Compound, Symmetry, System, Functional, Surface energy [J/m²]
Eu2RuH6(110) slab, "Fm-3m, #225", 5.2-Å-thick slab, SevenNet-0 (machine-learned potential), 0.37